Computed values

InGaZnO4 (R3m) with Zr on 4% of the Zn sites (4.9×10²⁰ cm⁻³), crystal with Ga and Zn in separate layers, periodic array of neutral dopants, at the undoped r2SCAN lattice, no spin-orbit coupling
functional: TASK on r²SCAN geometries
remark: not checked against measurements
computed band gap of the undoped host: 2.669 eV

2H-MoS2 (P63/mmc) with a substitutional Sb_S density of 7.7×10²⁰ cm⁻³ (2.08% of the S sublattice), layered bulk, periodic dopants (q = 0), undoped r2SCAN+rVV10 cell, w/o SOC
functional: HSE06 on r²SCAN+rVV10 geometries
remark: not checked against measurements
computed band gap of the undoped host: 1.489 eV

cubic BN (F-43m) doped with Ge on 3.12% of the B sites (2.7×10²¹ cm⁻³), periodically repeated neutral dopants, lattice constants fixed at the undoped r2SCAN values, no SOC
functional: LAK on r²SCAN geometries
remark: not checked against measurements
computed band gap of the undoped host: 5.528 eV

crystalline ZnSe (F-43m) containing 6.25 Li_Zn impurities per hundred Zn sites (1.4×10²¹ cm⁻³), periodically repeated neutral dopants, lattice constants fixed at the undoped r2SCAN values, no SOC
functional: r²SCAN
remark: not checked against measurements
computed band gap of the undoped host: 1.850 eV